Simulation summary

Calculations on triclinic Ta10NiIr [P-1] with HSE06 yield a density of states within about 0.4 eV of the Fermi level of 0.585 states/eV per atom.

Calculations on cubic TiNiCuAl [F-43m] with LDA yield an energy of formation of -0.5 eV/atom.

With HSE06, we obtain for tetragonal CaCuNiP2 [I-4m2] an elastic constant C33 of 228.9 GPa, an elastic constant C44 of 93.57 GPa, a Poisson's ratio (Hill average) of 0.229, a longitudinal speed of sound in a polycrystal of 6.575 km/s, a transverse speed of sound in a polycrystal of 3.897 km/s and an elastic Debye temperature of 524.8 K.

Calculations on KMg4SbBi2 [P4/mmm] (+2.4% uniaxial strain along [001]) with WC yield an energy relative to the unstrained cell of 1.925 meV/atom and a uniaxial stress, positive in tension of 0.804 GPa.

Calculations on rhombohedral AuSn2Sb [R-3m] (+3% (0001) biaxial strain, out-of-plane dimension fixed) with PBEsol (remark: without LO-TO splitting) yield a top optical phonon of 104 cm-1.

With r2SCAN, we obtain for CaMgIn [P4/nmm] an energy of formation of -0.4 eV/atom.

Calculations on monoclinic ordered Mg0.5Hg0.5S [Cm] with PET-MAD-S 1.6 (machine-learned potential) yield a lowest optical phonon at the zone centre (negative if imaginary) of 59.39 cm⁻¹.

With HISS, we obtain for orthorhombic Sr2ZnCuO4 [Amm2] a volume of 14 Å³/atom.

With optB88-vdW, we obtain for cubic Na2LiSb [F-43m] an energy of formation of -0.5 eV/atom.

Calculations on triclinic AgMnInS3 [P1] (+1% (001) biaxial strain) with SevenNet-l3i5 (machine-learned potential) yield a highest zone-centre vibration of the computed cell of 303.7 cm⁻¹, an energy relative to the unstrained cell of 1.150 meV/atom and a mean in-plane stress, positive in tension of 0.771 GPa.

With MACE-MPA-0+D3(BJ) (machine-learned potential), we obtain for orthorhombic ordered Mg0.2Cd0.4Zn0.4O [Imm2] (remark: without LO-TO splitting) a top optical phonon of 543 cm-1.

Calculations on monoclinic ordered TaW0.5Mo0.5C [Pm] with r2SCAN yield a density of states within about 0.2 eV of the Fermi level of 0.408 states/eV per atom, a Drude plasma energy (mean over directions) of 5.305 eV and a resistivity times mean free path, ρλ (mean over directions) of 10.88 10⁻¹⁶ Ω m².